{"compound": "LiNa3Se6Zr2", "space_group": "C2/m", "method": "r²SCAN", "mean distance from Na to its 6 nearest neighbours [Å]": 2.952, "mean distance from Li to its 6 nearest neighbours [Å]": 2.896}
{"compound": "Sc3Ru2Au", "space_group": "P4/mmm", "method": "r²SCAN", "density [g/cm³]": 8.591, "mean distance to the nearest neighbour [Å]": 2.774, "lattice constant a [Å]": 3.272, "lattice constant c [Å]": 9.637, "mean distance from the Au site to its 14 nearest neighbours [Å]": 3.055}
{"compound": "In2Ni9Sb", "space_group": "P-3m1", "method": "GGA-PBEsol", "energy of mixing from Ni3In and Ni3Sb in the Pm-3m structure [meV/atom]": -23.28, "Poisson's ratio (Hill average)": 0.317, "longitudinal speed of sound in a polycrystal [km/s]": 5.427, "transverse speed of sound in a polycrystal [km/s]": 2.810, "elastic Debye temperature [K]": 404.2}
{"compound": "paraelectric Al2BaO4", "system": "[1-100]–[0001] shear strain: +3.6%", "method": "GGA-PBEsol", "static dielectric constant": 12.5}
{"compound": "Hf3Se5Te3Zr", "space_group": "P3m1", "system": "lattice fixed to that of Hf3TiSe5Te3", "method": "LDA", "density of states within about 0.4 eV of the Fermi level [states/eV per atom]": 0.248}
{"compound": "Ti3ZnAl2", "space_group": "Cmmm", "method": "GGA-PBEsol", "density of states within about 0.2 eV of the Fermi level [states/eV per atom]": 0.917, "shear modulus (Hill average) [GPa]": 59.17, "Young's modulus (Hill average) [GPa]": 152.5, "Drude plasma energy (mean over directions) [eV]": 4.271, "resistivity times mean free path, ρλ (mean over directions) [10⁻¹⁶ Ω m²]": 9.898, "Poisson's ratio (Hill average)": 0.289}
{"compound": "Cu6SiZn", "space_group": "P-6m2", "method": "PET-MAD-S 1.6 (machine-learned potential)", "bulk modulus [GPa]": 137}
{"compound": "Pd3In", "space_group": "Pm-3m", "system": "+1.6% uniaxial strain along [110]", "method": "r²SCAN", "density [g/cm³]": 11.24, "mean distance to the nearest neighbour [Å]": 2.819, "shortest distance from Pd to its first shell of neighbours [Å]": 2.819, "longest distance from Pd to its first shell of neighbours [Å]": 2.873, "mean transverse strain [%]": -0.623}
{"compound": "NiPt3Ta6", "space_group": "Amm2", "system": "(100) in-plane biaxial strain of +1.5%", "method": "r²SCAN", "remark": "without LO-TO splitting", "highest zone-center phonon frequency [cm-1]": 182}
{"compound": "As2PRbSr3Zn", "space_group": "Pmm2", "method": "GGA-PBEsol", "formation energy [eV/atom]": -0.62}
{"compound": "AgSc2AsSe2", "space_group": "I-4m2", "method": "MS0", "mean electron effective mass [m_e]": 1.15}
{"compound": "AlLuO8Ta2", "space_group": "P2/m", "method": "HSE", "density [g/cm³]": 8.307, "mean distance to the nearest neighbour [Å]": 1.966, "lattice constant a [Å]": 4.672, "lattice constant b [Å]": 3.104, "lattice constant c [Å]": 9.539, "β of the conventional cell [°]": 90.90}